crystal; symmetry; system; method; remark; result
a-In–Ga–Zn–O with cation ratio In:Ga:Zn = 2:3:1; -; "O atom (bonded to 2 Ga and 1 Zn; to 2 In and 1 Ga without the defect; 1.74 Å from the defect) at an O vacancy holding one H (charge +1; as H on metal; the missing O was bonded to 2 Ga and 1 Zn; nearest metals Ga at 1.7 Å, Ga at 1.7 Å, Zn at 2.6 Å, Ga at 3.5 Å and Zn at 3.5 Å)"; DFT (r2SCAN); "not checked against measurements; a learned potential made the glass; includes a lasting rearrangement of the glass; without the cell's charged background, about 0.2 eV higher per unit of positive charge; with the core hole its sign may differ"; "initial-state ΔBE(O 1s) vs. the O mean in the defect-free film 0.08 eV; change in the atom's initial-state O 1s binding energy on introducing the defect 0.25 eV"
clean TiN(100); -; "F atom (in F5W; bonded to W, and to Ti of the surface; one of 4 alike) of the adsorbed product of the step WF6 → WF5* + F*, coverage 0.86 per nm²"; RPBE ΔSCF on r²SCAN+rVV10 geometries; "not checked against measurements; the program warned about the relaxation's electronic state; the product may have lower forms"; F 1s binding energy shift relative to F bonded to W in gas-phase WF6 (work function of the adsorbate-free surface added) -5.47 eV
the reaction AlCl3I* → AlCl2I* + Cl* on Al/Cu-terminated θ-CuAl2(101); -; -; harmonic transition-state theory on r²SCAN+rVV10//rev-vdW-DF2; the same calculation in rev-vdW-DF2 missed its lab check on barriers; "log10 of the rate constant of the forward reaction in s⁻¹ at 200 °C 12.5; log10 of the rate constant of the forward reaction in s⁻¹ at 300 °C 12.5; log10 of the rate constant of the forward reaction in s⁻¹ at 400 °C 12.4; log₁₀(k_−1/s⁻¹), reverse step, per site with θ = 1 for each reacting adsorbate, T = 300 °C 5.8"
intermetallic TaAl3; I4/mmm; D022 structure, in compression along [100], other stresses relaxed; DFT (r2SCAN); not checked against measurements; "ideal compressive strength (first maximum of the true stress) 21.4 GPa; nominal compressive strain at the stress maximum 11.6 %; ratio of theoretical strength to Young's modulus (σ_th/E) 0.094"
(101)-oriented alpha-cristobalite SiO2 with 4.9 Q3 Si-OH surface sites per nm²; -; band of the O-H stretch of OH bonded to Si (one mode per cell) at the reacting site before the step O-SiMe3* + SiH2Cl2 → O-SiH2Cl* + SiMe3Cl (earlier: SiMe3(NMe2) binds at O-H and loses NMe2 as HNMe2), 1.6 nm² cell; DFT (PBEsol); "not checked against measurements; rough, from few k-points"; total in-plane IR intensity per cell (both components added) 250 km/mol
gas-phase abstraction Ti(N(CH3)2)3Cp + CH3 → Ti(CH3NCH2)(N(CH3)2)2Cp + CH4; -; -; transition-state theory with Eckart tunneling on ωB97M-V//ωB97X-D3(BJ); not checked against measurements; "decadic logarithm of the fraction of reactive collisions in the infinite-pressure limit at 100 °C -8.5; decadic logarithm of the fraction of reactive collisions in the infinite-pressure limit at 200 °C -7.7; decadic logarithm of the fraction of reactive collisions in the infinite-pressure limit at 300 °C -7.2; decadic logarithm of the fraction of reactive collisions in the infinite-pressure limit at 400 °C -6.8"
RhCl(PF3)2 on the (211) surface of rhodium precovered with 5.6 chlorine atoms per nm²; -; 1.78 nm² cell; rev-vdW-DF2; "a bond is so stretched that an adsorbate may be little more than its pieces; an adsorbed state may be short-lived; it may split as it lands"; "d_min(Rh_ads-Rh_surf) 2.57 Å; d(Cl_ads–Rh_surf), shortest 2.41 Å; d(P_ads–Rh_surf), shortest 2.18 Å; Rh–Cl bond distance in the adsorbate 2.35 Å; Rh–P bond distance in the adsorbate 2.18 Å; maximum F–P bond distance in the adsorbate 1.58 Å"
β-Si3N4(0001) with OH at 6.0 × 10¹⁴ cm⁻² and NH at 6.0 × 10¹⁴ cm⁻²; -; ordered monolayer of the silanetriol C11H24O3Si (O-H* + R-Si(OH)3 → O-Si(OH)2R* + H2O, R = undec-10-enyl); r²SCAN+rVV10 on rev-vdW-DF2 geometries; "this kind of calculation missed its lab check; the silanes aren't cross-linked"; grafting density that minimizes the energy per molecule (candidates 2 and 4) 2.00 molecules/nm²
CoSi (cobalt silicide); P213; H bound to the Si vacancy; r²SCAN+rVV10 on rescaled r²SCAN geometries; not checked against measurements; "log10 of the vacancy concentration per host atom required to trap 50% of the H at 100 °C -19.7; log10 of the vacancy concentration per host atom required to trap 50% of the H at 400 °C -11.1; log10 of the vacancy concentration per host atom required to trap 50% of the H at 800 °C -7.1"
reaction HF* → F* + H* on Al/Cu-terminated η2-CuAl(001) (axes b < c < a); -; -; optB88-vdW//rev-vdW-DF2; not checked against measurements; reaction energy relative to isolated adsorbed species, without coadsorbate interactions -1.90 eV
rhombohedral YOF; R-3m; Be on Y's site; hybrid DFT (HSE06); -; "distance between Be and its nearest neighbor O in the +3 charge state 1.58 Å; displacement of Be from the lattice site in charge state +3 1.09 Å; distance between Be and its nearest neighbor O in the +2 charge state 1.56 Å; displacement of Be from the lattice site in charge state +2 1.08 Å; distance between Be and its nearest neighbor O in the +1 charge state 1.59 Å; displacement of Be from the lattice site in charge state +1 0.80 Å"
clean (111) surface of platinum; -; "C atom (bonded to 3 H and N; one of 4 alike) of intact adsorbed SiMe2(NMe2)2, coverage 0.94 per nm²"; r²SCAN on r²SCAN+rVV10 geometries; -; "Q_Bader of C (ground state) 0.25 e; Bader charge on C in the core-hole state, including the charge of the hole -0.81 e; change in adsorbate Bader electron population from the ground state to the core-hole state (overestimates electron transfer) 0.46"